formula; symmetry; method; result
Fr2CuAgO4; Amm2; r2SCAN; "density 5.814 g/cm³; mean distance to the nearest neighbour 2.146 Å; lattice constant a 5.729 Å; lattice constant b 5.464 Å; lattice constant c 12.43 Å; mean distance from Cu to its 4 nearest neighbours 1.829 Å"
LaRhPdAu; Pmmm; r2SCAN; energy of formation -0.68 eV/atom
Pt2Cu; I4/mmm; TM; "density of states within about 0.2 eV of the Fermi level 1.214 states/eV per atom; mean Fermi velocity 3.519 10⁵ m/s"
Rb2KIrF6; Fm-3m; r2SCAN; "density 4.764 g/cm³; mean distance to the nearest neighbour 2.294 Å; lattice constant a 8.962 Å; mean distance from the K site to its 6 nearest neighbours 2.463 Å"